CdZnSnO$_4$ in Pmma, No. 51, biaxially strained by +0.8% in the (001) plane; DFT-PBE; energy relative to the unstrained cell: 0.884 meV/atom; mean in-plane stress, positive in tension: 1.411 GPa
MgZnO$_2$ in P3m1, No. 156, uniaxial strain ε = -1.6% along [11$\bar{2}$0]; rigid-ion Morse (force field); energy relative to the unstrained cell: 0.903 meV/atom; uniaxial stress, positive in tension: -1.546 GPa